According to LDA, Ta2WVS8 (space group Pmm2) has a net magnetic moment of 0.0 μB per atom.
According to optB88-vdW, ordered Fe2Sb0.5As0.5 (space group Imma) has a net magnetic moment of 1.6 μB per atom.
At the HSE06 level, ScCo2Ag (space group P4/mmm) (remark: doubtful: it relaxed to a cell whose proportions differ from the given one's by over 8%) shows a net magnetic moment of 0.7 μB per atom.
According to WC, Ta3Ti2CN4 (space group P-6m2) has a net magnetic moment of 0.0 μB per atom.
At the HSE06 level, MgBeCu2F8 (space group P-1) shows a net magnetic moment of 0.2 μB per atom.
According to r2SCAN, VCo2Zn (space group Fm-3m) has a net magnetic moment of 0.3 μB per atom.
According to LDA, MnAu2Ga (space group Fm-3m) ([110] axis strained uniaxially by +1.2%) has a net magnetic moment of 1.0 μB per atom.
At the optB88-vdW level, MnS2 (space group R-3m) (+1.2% biaxial strain parallel to (0001)) shows a net magnetic moment of 1.0 μB per atom.